Computed values

PtFe15 in Pm-3m was studied in PBEsol, where its magnetic moment equals 2.2 μB per atom.
Within SCAN, CrFCl2 in Immm, No. 71 (+2% biaxial strain parallel to (001)) is found to have a magnetic moment of 0.8 μB per atom.
Within SevenNet-l3i5+D3(BJ) (machine-learned potential), Cd4Mg3S2Se5 in R3m (+2.4% biaxial strain in the (11-20) plane) is found to have a ΔE vs. the undeformed cell of 8.722 meV atom⁻¹ and an average in-plane stress (tensile positive) of 2.722 GPa.
CdPb4S4Se in R3m was studied in TPSS, where its electron effective mass m* equals 0.17 m₀.
TeSO4 in C2/c, No. 15 (at 4 gigapascals) was studied in HSE06+BSE, where its E_b (lowest direct exciton) equals 1.628 eV and its excitation energy of the lowest-lying bright excitonic state equals 2.396 eV.
Within TM, Ca2MgPt4Ge3 in P-4m2 (-1% biaxial strain in the (110) plane) is found to have a calculated band gap of 0.0 eV.
Nb4B2PtSe in P-6m2, No. 187 was studied in PBEsol, where its electronic density of states near the Fermi level (within about 0.2 eV) equals 0.447 states/eV per atom.
Within PBEsol, wurtzite GeC in P63mc is found to have a cell volume per atom of 12 Å3/atom.